LiPdCrO4 (space group Imma), double counting: following, bands: r2scan, kelvin: 600, wavelength: 633
functional: r²SCAN+DMFT at 600 K with no U on the anions
solar-weighted absorptance of a 200 nm layer from dynamical mean-field theory: 65 %